Pd2 Y3 Zn1(101̄0) slab [P3̄m1], 8.5 Å film by HSE => average DOS within approximately ±0.2 eV of the Fermi level 0.501 states/eV per atom
Ba9In4N [P-1], Zn substituting for In, 1 in 8 by r²SCAN => cell parameter a 5.939 Å, lattice constant b 10.29 Å, unit cell dimension c 10.41 Å, doped-site bond distance d_avg, averaged over the 10 nearest neighbours 3.851 Å, relative change in volume per atom -0.942 %
Al1 Fe5 [P4/mmm], In substituting for Al, 1 in 4 by PBEsol+DMFT => maximum dynamically screened moment of a d shell in the paramagnetic state 1.980 μB, max. instantaneous d moment 2.426 μB
cubic Y2O3 [Ia-3] by r2SCAN+rVV10 => ΔH_f -3.94 eV atom⁻¹; vs experimental value: formation enthalpy = -1906.7 kJ/mol
Ga1 Pd2 Sr1 [Pmmn] by LDA => average DOS within approximately ±0.4 eV of the Fermi level 0.351 states/eV per atom
Ba6 Ni5 O15 [R32], neutral Ni-site vacancy (site 1 of 3), 26-atom cell, from the pure elements by r²SCAN => defect formation energy 4.20 eV
Ni(0 0 1) slab [Fm3̄m], 12.1 Å film by r²SCAN => electron work function 4.97 eV; vs experimental value: work function = 5.22 eV ((001) face)
F2 O1 V1 [Imm2], ultrathin sheet, 1 layer by HSE06+D3 => calculated bandgap 3.73 eV
Co1 Fe6 Mn3 Ni6 [I4mm] by MEAM (force field) => V/N 11.6 Å³ per atom
Ni1 Pt1(0 0 1) slab [I4₁/amd], 7.6 Å film by LDA => surface energy γ 2.61 J/m2
Ge1 S4 Sr2 [P2₁/m], Lu substituting for Sr (site 2 of 2), 1 in 8 by WC (remark: doubtful: it includes the strain energy of another functional's geometry) => energy of substitution 1.64 eV
Au4 Rh1 Y5(1 1 0) slab [P4/mmm], 7.5 Å film by LDA (remark: doubtful: it includes the strain energy of another functional's geometry) => surface energy γ 1.39 J/m2
ordered Hf₀.₅Zr₀.₅N [P6̄m2], neutral Zr-site vacancy, 48-atom cell by r²SCAN => average outward relaxation of the first-neighbor shell around the defect 0.080 Å, maximum change in position of a host atom 0.081 Å
Co3 Fe2 Pt1 [P3̄m1], neutral Co-site vacancy (11-fold site), 36-atom cell by GGA-PBEsol => average DOS within approximately ±0.4 eV of the Fermi level 0.946 states/eV per atom, spin polarization P close to the Fermi level -38.31 %, total magnetic moment per cell 62.37 μB, maximum atom-resolved spin moment 2.830 μB
Ag1 Cd1 Ga1 Te3(0 1 0) slab [Cm], 6.7 Å film by WC => valence band maximum below the vacuum level 5.04 eV
Pd1 Zn3(1 0 0) slab [I4/mmm], 7.5 Å film by optB88-vdW => electron work function 4.41 eV